Relaxed structures from a DFT study of these cases:
- a Si dangling bond (backed by three O) with added Br near the interface of SiO2 on Si0.75Ge0.25(001) strained to Si
- a Si dangling bond (backed by three O) near the interface of SiO2 on Si0.75Ge0.25(001) strained to Si

They can include metastable forms and reference structures, such as a clean host or a free molecule. Learned potentials proposed many of the starting structures, and made any amorphous part.

A periodic cell (BrGe20H5O69Si113), relaxed in r2SCAN:
208
Lattice="10.8886 0 0 0 10.8886 0 0.5327 0.1803 30.2467" pbc="T T T"
O 2.82 8.208 0.14
O 8.336 2.723 0.233
Si 4.414 4.132 0.643
Si 1.659 7.117 0.59
Si 3.944 9.328 0.618
Si 1.304 1.297 0.708
Si 7.255 1.581 0.745
Si 7.47 7.393 0.746
Si 9.167 9.119 0.73
Si 9.456 3.788 0.821
Si 2.814 5.426 1.84
Si 5.592 8.212 1.928
Si 2.841 0.049 1.967
Si 8.337 5.537 1.954
Si 0.108 8.219 1.967
Si 5.699 2.785 2.051
Si 8.299 10.862 2.075
Si 0.05 2.612 2.17
Si 4.213 6.786 3.249
Si 4.229 1.416 3.319
Si 1.506 4.077 3.311
Si 1.484 9.567 3.342
Si 7.017 4.165 3.392
Si 9.711 6.816 3.37
Si 6.863 9.56 3.394
Si 9.616 1.285 3.511
Si 2.882 8.181 4.649
Si 2.885 2.769 4.703
Ge 5.543 5.457 4.735
Si 8.305 8.197 4.702
Ge 5.521 0.031 4.781
Si 8.321 2.765 4.776
Ge 0.148 5.418 4.755
Ge 0.131 10.832 4.835
Ge 1.528 1.405 6.145
Si 4.2 4.087 6.15
Ge 1.546 6.842 6.124
Ge 6.953 6.849 6.139
Si 4.166 9.509 6.134
Ge 6.94 1.418 6.172
Si 9.672 4.067 6.177
Si 9.619 9.485 6.185
Si 5.555 2.764 7.545
Si 8.31 5.437 7.517
Si 2.878 5.454 7.536
Si 5.552 8.202 7.524
Si 11.012 8.159 7.526
Si 2.852 10.88 7.526
Si 8.301 10.893 7.542
Si 0.136 2.733 7.555
Si 4.192 1.387 8.868
Si 9.647 1.376 8.915
Si 1.523 4.076 8.892
Si 6.956 4.09 8.897
Si 4.213 6.837 8.907
Si 9.659 6.797 8.878
Si 1.486 9.52 8.884
Si 6.924 9.542 8.892
Si 8.302 8.167 10.218
Si 2.889 2.744 10.27
Si 8.306 2.751 10.291
Ge 5.579 5.444 10.29
Ge 11.01 5.408 10.271
Si 2.856 8.205 10.274
Ge 5.53 10.915 10.268
Ge 11.002 10.864 10.295
Si 9.602 9.476 11.646
Ge 1.54 1.376 11.68
Ge 6.896 1.42 11.703
Si 4.224 4.073 11.694
Si 9.662 4.067 11.706
Ge 1.519 6.796 11.675
Ge 6.983 6.836 11.697
Si 4.171 9.571 11.684
Si 10.94 8.105 13.011
Si 5.562 8.239 13.001
Si 8.228 10.825 12.987
Si 11.045 2.721 13.051
Si 2.915 5.435 13.072
Si 8.34 5.435 13.099
Si 2.863 10.908 13.137
Si 5.542 2.787 13.163
Si 9.611 1.289 14.252
Si 1.423 9.433 14.317
Si 1.56 4.059 14.415
Si 4.273 6.888 14.376
Si 6.886 9.529 14.433
Si 6.982 4.137 14.507
Si 9.651 6.801 14.506
Si 4.189 1.425 14.562
Si 10.899 10.751 15.59
Si 8.381 2.652 15.704
Si 2.807 8.161 15.704
Ge 11.093 5.41 15.827
Ge 5.772 5.739 15.849
Si 8.275 8.219 15.814
Ge 5.586 10.924 15.904
Si 3.028 2.973 15.954
O 1.074 0.896 16.295
Si 10.079 3.614 16.995
Si 4.21 4.604 17.092
Si 1.815 6.579 17.13
Si 3.96 9.622 17.088
Si 9.422 9.758 17.107
Si 7.304 1.167 17.155
Si 0.814 1.998 17.455
O 2.32 2.62 17.455
Ge 6.938 7.179 17.51
O 3.029 5.609 17.656
O 8.372 10.909 17.657
H 3.03 10.547 17.796
O 5.019 3.988 18.364
H 9.636 3.985 18.351
O 1.106 7.222 18.447
O 9.995 8.974 18.433
O 6.808 2.021 18.455
Si 5.332 8.569 18.606
O 0.33 1.18 18.768
Si 6.317 3.41 19.124
O 7.542 4.482 19.182
O 9.592 6.424 19.201
Si 10.634 7.679 19.183
Si 8.011 6.036 19.4
O 5.938 9.848 19.464
O 4.716 7.541 19.737
Si 10.924 1.218 20.355
O 5.836 3.098 20.619
O 9.332 1.151 20.704
O 11.044 8.139 20.679
O 0.658 2.599 20.884
O 4.653 0.772 21.037
O 7.758 6.351 20.99
Si 5.645 10.392 20.968
O 0.713 10.773 20.999
O 3.247 2.944 21.246
Si 4.538 7.657 21.348
Si 4.709 2.33 21.478
O 1.593 4.957 21.598
Si 10.946 9.435 21.644
O 7.046 10.87 21.589
O 3.014 7.269 21.717
Si 8.6 0.249 21.849
Si 1.77 3.339 21.783
O 4.94 9.172 21.781
O 9.368 9.714 21.906
O 5.482 6.621 22.139
Si 6.985 6.103 22.401
Si 2.321 6.057 22.533
O 6.991 4.54 22.848
O 5.2 2.527 23.012
O 0.8 9.138 23.043
O 8.743 1.001 23.265
O 1.488 2.837 23.289
O 3.466 5.233 23.33
O 7.584 6.968 23.635
O 1.324 6.647 23.651
Si 6.205 3.506 23.829
H 1.958 3.223 24.035
Si 0.612 7.996 24.168
O 9.95 7.679 24.351
Si 8.099 1.226 24.722
O 7.206 2.575 24.686
O 5.351 4.39 24.885
Si 3.92 5.126 24.868
Si 8.536 7.212 24.92
O 7.207 10.809 25.129
Br 2.942 11.007 25.383
O 2.765 4.205 25.543
O 4.029 6.592 25.531
O 1.202 8.462 25.59
O 9.327 1.459 25.747
O 8.7 5.819 25.746
O 7.998 8.391 25.905
O 5.481 8.809 25.921
Si 6.903 9.57 26.138
O 0.735 2.758 26.397
Si 4.541 7.682 26.614
Si 2.063 9.387 26.587
Si 10.145 2.27 26.873
Si 2.025 3.614 26.852
O 9.319 3.627 27.231
Si 8.941 5.209 27.227
O 3.246 8.464 27.213
O 3.079 2.676 27.631
O 6.918 10.212 27.633
O 5.264 4.183 27.653
O 1.114 10.012 27.728
O 1.622 4.865 27.783
O 5.355 6.859 27.759
O 10.15 6.054 27.932
O 5.352 1.476 27.962
O 10.354 1.22 28.099
O 7.572 5.4 28.056
Si 4.554 2.848 28.261
Si 5.99 5.478 28.329
Si 6.145 0.263 28.703
Si 0.566 5.574 28.776
Si 11.049 10.803 28.777
O 9.96 9.767 29.397
O 1.357 6.782 29.506
O 5.105 10.218 29.525
H 7.718 7.339 29.558
O 7.217 0.967 29.682
O 10.933 4.476 29.835
O 4.447 3.129 29.854
O 5.746 5.403 29.937
H 2.368 2.456 30.006
O 1.014 0.371 30.064

A periodic cell (BrGe20H5O69Si113), relaxed in HSE06:
208
Lattice="10.8886 0 0 0 10.8886 0 0.5327 0.1803 30.2467" pbc="T T T"
O 2.829 8.202 0.169
O 8.334 2.726 0.265
Si 1.669 7.112 0.612
Si 3.95 9.323 0.642
Si 1.309 1.287 0.718
Si 4.422 4.141 0.652
Si 9.178 9.122 0.75
Si 7.257 1.58 0.764
Si 9.455 3.788 0.847
Si 7.482 7.394 0.776
Si 2.827 5.43 1.86
Si 5.6 8.21 1.948
Si 2.837 0.038 1.984
Si 8.34 5.535 1.981
Si 0.114 8.214 1.983
Si 5.696 2.783 2.061
Si 8.303 10.862 2.09
Si 0.058 2.606 2.179
Si 4.227 1.413 3.326
Si 1.515 4.073 3.318
Si 4.22 6.787 3.266
Si 7.016 4.16 3.404
Si 9.716 6.816 3.384
Si 1.486 9.559 3.358
Si 6.87 9.559 3.406
Si 9.62 1.285 3.521
Si 2.889 2.767 4.711
Ge 5.545 5.453 4.747
Si 2.887 8.179 4.66
Si 8.31 8.196 4.71
Ge 5.522 0.03 4.786
Si 8.324 2.764 4.782
Ge 0.155 5.414 4.76
Ge 0.132 10.828 4.844
Ge 1.55 6.838 6.131
Ge 6.956 6.848 6.146
Si 4.168 9.508 6.14
Ge 1.53 1.403 6.151
Ge 6.942 1.417 6.176
Si 4.201 4.084 6.157
Si 9.675 4.065 6.18
Si 9.619 9.482 6.193
Si 5.557 2.763 7.547
Si 2.881 5.45 7.541
Si 8.314 5.434 7.518
Si 5.553 8.201 7.527
Si 11.013 8.157 7.528
Si 2.855 10.877 7.529
Si 8.302 10.89 7.545
Si 0.135 2.731 7.557
Si 4.193 1.386 8.866
Si 9.646 1.375 8.913
Si 1.523 4.073 8.891
Si 6.959 4.087 8.894
Si 4.213 6.837 8.906
Si 9.66 6.795 8.876
Si 1.487 9.517 8.881
Si 6.925 9.539 8.891
Si 8.303 8.165 10.211
Si 2.89 2.742 10.263
Si 8.306 2.748 10.287
Ge 5.581 5.442 10.283
Ge 11.011 5.407 10.266
Si 2.855 8.203 10.27
Ge 5.531 10.914 10.265
Ge 11.002 10.861 10.287
Si 9.602 9.473 11.636
Ge 1.541 1.372 11.671
Ge 6.896 1.419 11.701
Si 4.224 4.071 11.684
Si 9.66 4.066 11.697
Ge 1.519 6.795 11.673
Ge 6.983 6.835 11.69
Si 4.168 9.57 11.676
Si 11.043 2.719 13.035
Si 10.938 8.108 13.004
Si 5.556 8.237 12.987
Si 8.23 10.818 12.977
Si 2.918 5.43 13.061
Si 8.338 5.432 13.087
Si 2.862 10.904 13.128
Si 5.537 2.786 13.153
Si 9.615 1.286 14.234
Si 1.423 9.434 14.31
Si 1.557 4.054 14.395
Si 4.27 6.887 14.362
Si 6.881 9.524 14.416
Si 4.183 1.423 14.55
Si 6.979 4.136 14.49
Si 9.644 6.802 14.489
Si 10.893 10.75 15.576
Si 8.379 2.648 15.674
Si 2.808 8.157 15.69
Ge 11.091 5.409 15.796
Ge 5.771 5.74 15.833
Si 8.259 8.21 15.797
Si 3.015 2.969 15.937
Ge 5.583 10.92 15.885
O 1.057 0.879 16.309
Si 10.073 3.616 16.96
Si 7.303 1.168 17.129
Si 4.202 4.6 17.069
Si 1.811 6.573 17.108
Si 3.963 9.617 17.075
Si 9.408 9.751 17.076
Si 0.802 2.004 17.445
O 2.307 2.621 17.432
Ge 6.931 7.172 17.505
O 3.022 5.604 17.63
O 8.368 10.908 17.623
H 3.032 10.543 17.775
O 5.021 3.986 18.334
H 9.619 4 18.308
O 6.809 2.03 18.42
O 1.09 7.212 18.418
O 9.987 8.96 18.392
Si 5.327 8.568 18.602
O 11.202 1.223 18.775
Si 6.312 3.409 19.101
O 7.535 4.481 19.173
O 9.584 6.428 19.2
Si 10.628 7.68 19.158
Si 8.008 6.03 19.399
O 5.93 9.846 19.456
O 4.712 7.547 19.736
Si 10.916 1.24 20.36
O 5.818 3.09 20.588
O 11.047 8.162 20.642
O 9.328 1.171 20.72
O 0.65 2.611 20.903
O 4.649 0.769 21.023
O 7.758 6.335 20.989
Si 5.642 10.392 20.957
O 0.705 10.789 20.985
O 3.239 2.937 21.245
Si 4.542 7.664 21.346
Si 4.702 2.326 21.46
O 1.603 4.96 21.607
Si 10.942 9.446 21.617
O 7.044 10.871 21.572
O 3.023 7.269 21.718
Si 8.595 0.248 21.844
Si 1.771 3.344 21.792
O 4.939 9.178 21.775
O 9.364 9.717 21.874
O 5.495 6.639 22.137
Si 6.988 6.102 22.402
Si 2.323 6.066 22.537
O 6.971 4.542 22.849
O 5.201 2.521 22.988
O 0.787 9.145 23.018
O 8.733 0.969 23.274
O 1.497 2.846 23.298
O 3.461 5.251 23.345
O 1.314 6.665 23.637
O 7.598 6.952 23.638
Si 6.192 3.496 23.819
H 1.948 3.248 24.043
Si 0.605 8.014 24.152
O 9.947 7.701 24.351
Si 8.095 1.224 24.725
O 7.197 2.566 24.665
O 5.327 4.356 24.883
Si 3.916 5.125 24.878
Si 8.541 7.219 24.924
O 7.206 10.817 25.16
Br 2.953 11.006 25.399
O 4.057 6.583 25.542
O 2.747 4.226 25.556
O 1.203 8.484 25.566
O 9.325 1.484 25.739
O 8.726 5.837 25.76
O 7.991 8.396 25.902
O 5.481 8.811 25.952
Si 6.902 9.573 26.159
O 0.739 2.757 26.417
Si 4.542 7.677 26.629
Si 2.06 9.388 26.583
Si 10.144 2.274 26.875
Si 2.025 3.619 26.866
O 9.327 3.635 27.236
Si 8.953 5.217 27.237
O 3.233 8.451 27.204
O 3.096 2.691 27.631
O 5.292 4.176 27.669
O 1.107 10.005 27.723
O 6.914 10.212 27.654
O 1.618 4.854 27.812
O 5.346 6.853 27.777
O 5.349 1.475 27.998
O 10.159 6.052 27.954
O 10.343 1.205 28.085
O 7.58 5.417 28.055
Si 4.562 2.856 28.276
Si 6.002 5.479 28.34
Si 6.148 0.263 28.728
Si 0.569 5.569 28.802
Si 11.048 10.801 28.774
O 9.973 9.767 29.418
O 1.369 6.766 29.534
H 7.735 7.331 29.591
O 5.117 10.218 29.557
O 7.22 0.968 29.703
O 4.436 3.153 29.862
O 10.927 4.483 29.865
O 5.764 5.401 29.947
O 1.021 0.387 30.047
H 2.404 2.446 30.037
